Crystal	System	Method	Remark	Result
bulk Ge (Fd-3m) containing Zn_Ge defects at a site fraction of 0.781% (3.4×10²⁰ cm⁻³)	neutral dopants arranged periodically, fixed undoped r2SCAN cell, without spin-orbit interaction, Ec evaluated at L	LAK on r2SCAN geometries	the same calculation in HSE06 missed its lab check	increase in the optical absorption threshold energy 0.440 eV
Ge-substituted InSb (F-43m, 3.12% Ge occupancy on the Sb site, 4.5×10²⁰ cm⁻³)	ordered doping with neutral centers, lattice parameters constrained to undoped r2SCAN+rVV10 values, excluding spin-orbit coupling	TASK on r2SCAN geometries	the same calculation in HSE06 missed its lab check	increase in the optical absorption threshold energy 0.371 eV; m*_opt (holes) 0.363 mₑ; Drude plasma frequency 1.31 eV
crystalline GaAlAs2 (P-4m2) with 6.8×10²⁰ cm⁻³ of Cd impurities at 6.25% Ga-site occupancy	long-range-ordered alloy, regularly spaced neutral dopants, constrained to the pristine r2SCAN cell, no SO coupling	LAK on r2SCAN geometries	the same calculation in HSE06 missed its lab check	increase in the optical absorption threshold energy 0.189 eV; m*_opt (holes) 0.537 mₑ; Drude plasma frequency 1.33 eV
wurtzite-phase CdSe (P6_3mc) with an Al concentration of 4.9×10²⁰ cm⁻³ (2.78% of the Cd sites)	ordered doping with neutral centers, lattice parameters constrained to undoped r2SCAN+rVV10 values, excluding spin-orbit coupling	r2SCAN meta-GGA	the same calculation in HSE06 missed its lab check	increase in the optical gap ΔEg,opt (undoped host, rigid bands, equal electron density) 1.240 eV; Drude effective mass of the dopant-free host with as many conduction electrons, modelled with rigid bands 0.333 mₑ; rigid-band unscreened plasma energy of the pristine host at equal electron density 1.42 eV
crystalline GaAlAs2 (P-4m2) with 3.4×10²⁰ cm⁻³ of Si impurities at 3.12% Ga-site occupancy	long-range-ordered alloy, regularly spaced neutral dopants, constrained to the pristine r2SCAN cell, no SO coupling	LAK on r2SCAN geometries	the same calculation in HSE06 missed its lab check; the sampled k-points may miss some valleys	blue shift of the absorption edge of the undoped host at the same electron concentration in jellium 0.182 eV; electron effective mass from the plasma frequency (undoped host in jellium, same n) 0.311 mₑ; unscreened plasma energy ħω_p of the undoped host at the same electron density in jellium 1.23 eV
Se-substituted InSb (F-43m, 3.12% Se occupancy on the Sb site, 4.5×10²⁰ cm⁻³)	ordered doping with neutral centers, lattice parameters constrained to undoped r2SCAN+rVV10 values, excluding spin-orbit coupling	LAK on r2SCAN geometries	the same calculation in HSE06 missed its lab check; the sampled k-points may miss some valleys	blue shift of the absorption edge of the undoped host at the same electron concentration in jellium 0.930 eV; electron effective mass from the plasma frequency (undoped host in jellium, same n) 0.185 mₑ; unscreened plasma energy ħω_p of the undoped host at the same electron density in jellium 1.83 eV
ZnO (P63mc) with Hf on 6.25% of the Zn sites (2.6×10²¹ cm⁻³)	periodic array of neutral dopants, at the undoped r2SCAN lattice, site symmetry 3m, no spin-orbit coupling	r2SCAN meta-GGA	the same calculation in HSE06 missed its lab check; another form is close in energy, and other methods may prefer it	increase in the optical gap ΔEg,opt (undoped host, rigid bands, equal electron density) 2.746 eV; Drude effective mass of the dopant-free host with as many conduction electrons, modelled with rigid bands 0.706 mₑ; rigid-band unscreened plasma energy of the pristine host at equal electron density 3.22 eV
Cl-substituted ZnTe (F-43m, 1.56% Cl occupancy on the Te site, 2.8×10²⁰ cm⁻³)	ordered doping with neutral centers, lattice parameters constrained to undoped r2SCAN+rVV10 values, excluding spin-orbit coupling	r2SCAN meta-GGA	the same calculation in HSE06 missed its lab check	increase in the optical gap ΔEg,opt (undoped host, rigid bands, equal electron density) 0.534 eV; Drude effective mass of the dopant-free host with as many conduction electrons, modelled with rigid bands 0.232 mₑ; rigid-band unscreened plasma energy of the pristine host at equal electron density 1.29 eV